Formula  Case  Method  Remark  0 K thermochemical threshold energy [eV]
gas-phase dissociative electron attachment e⁻ + nPrSH → nPr + SH⁻  parent molecule: 1-propanethiol  PBE0-D3(BJ)//ωB97X-D3(BJ)  not checked against measurements  0.89
gas-phase dissociative electron attachment e⁻ + BMe3(NCMe) → BMe2(NCMe)⁻ + CH3  NCMe: acetonitrile  PBE0-D3(BJ)//ωB97X-D3(BJ)  not checked against measurements  1.76
the gas-phase ion-pair formation e⁻ + RuI(CO)3 → Ru(CO)3⁺ + I⁻ + e⁻  -  PBE0-D3(BJ)//ωB97X-D3(BJ)  not checked against measurements  7.07
the gas-phase dissociative electron attachment e⁻ + CH2FCF3 → CF3 + CH2F⁻  parent molecule: 1,1,1,2-tetrafluoroethane  r²SCAN-D4//ωB97X-D3(BJ)  not checked against measurements  3.80